Calculated properties

crystal	symmetry	case	theory	remark	surface formation energy [J/m2]	experimental value
orthorhombic YCoAl	Imma	(301) face	r2SCAN	-	1.4	-
rhombohedral GaCrO3	R3c	(0001) face	r2SCAN	may be polar	1.6	-
orthorhombic La2FeB10	Pbam	(001) face	r2SCAN	-	2.4	-
tetragonal Co2Be3Si	P4mm	(001) face	r2SCAN	-	1.7	-
rhombohedral MgMnO2	R-3m	(10-14) face	r2SCAN+U	-	0.9	-
tetragonal Sr3LaSbTe3	P4/mmm	(100) face	r2SCAN+rVV10	-	0.5	-
Zr5Al2C3	R-3m	(01-15) surface	r2SCAN	-	1.9	-
orthorhombic SnWO4	Pnna	(121) face	r2SCAN	-	0.4	-
W3Te4	R-3	(11-23) surface	r2SCAN+rVV10	-	0.6	-
GaO	Pbca	(120) surface	r2SCAN	-	1.2	-
tetragonal Re3MnGa2Al2Si4	P4mm	(001) face, spin-paired calculation	r2SCAN	may be polar	1.9	-
monoclinic Y2O3	C2/m	(401) surface	r2SCAN	-	1.1	Y2O3 (monoclinic, C2/m): mean surface energy 2.78 J/m² (surface enthalpy)
orthorhombic KNb2O4	Pmma	(100) face	r2SCAN	-	0.4	-
cubic CaPd2Ga	Fm-3m	(111) face	r2SCAN	perhaps lowered by a distortion	0.8	-
triclinic Sr32Ge8N31H	P1	(-111) face	r2SCAN	-	0.7	-
orthorhombic BaIrSb2	Cmcm	(010) face	r2SCAN	-	0.6	-
orthorhombic Mn2Fe7Si3	Cmcm	(010) face	r2SCAN	-	1.7	-
monoclinic HfSe3	P2_1/m	(10-3) face	r2SCAN+rVV10	-	0.3	-
LuScTi4Ni8Pd10	P4/mmm	(103) surface, no spin	r2SCAN	-	2.1	-
monoclinic Cs4Li4Cu2Ga2Se5S3	C2	(10-1) face	r2SCAN	-	0.4	-
cubic Ca3NTe	Pm-3m	(210) face	r2SCAN	-	0.4	-
Sc5Te4Se4	C2/m	(001) surface	r2SCAN+rVV10	-	0.2	-
tetragonal Nb4CoGa	P4/mcc	(100) face, spin-paired calculation	r2SCAN	-	2.5	-
monoclinic YMgAlGeO6	P2_1/c	(11-1) face	r2SCAN	-	1.2	-
Zr3WRe5	R-3	(20-25) surface	r2SCAN	-	3.1	-
Sc2Se3	Fddd	(103) surface	r2SCAN	-	0.5	-
barite (BaSO4)	-	(101) face	PBEsol	-	0.5	-
Ba3TiO5	I4/mcm	(112) surface	r2SCAN	-	0.8	-
rhombohedral LiTa3Os4	R-3m	(10-11) face	r2SCAN	-	3.1	-
tetragonal VRe2	I4/mmm	(110) face	r2SCAN	-	3.4	-
hexagonal NaSnP	P6_3mc	(10-12) face	r2SCAN+rVV10	may be polar	0.8	-
inverse spinel Mg2TiO4	Imma	(211) face	PBEsol	-	1.2	-